Computed values

| Formula | Case | Theory | Remark | Quadrupole coupling C_Q of ¹⁷O [MHz] |
|---|---|---|---|---|
| a-InGaZnO4 at a low density of 5.24 g/cm³ | O atom (bonded to 3 In and 1 Ga; 3.91 Å from the defect) at an O vacancy (charge 0; the missing O was bonded to 2 In and 1 Zn; nearest metals In at 1.8 Å, Zn at 2.1 Å, In at 2.5 Å, Ga at 3.1 Å and Ga at 3.6 Å) | HSE06 on r²SCAN geometries | such values missed their lab check; a learned potential made the glass; the sign means little, as η is near 1 | -2.43 |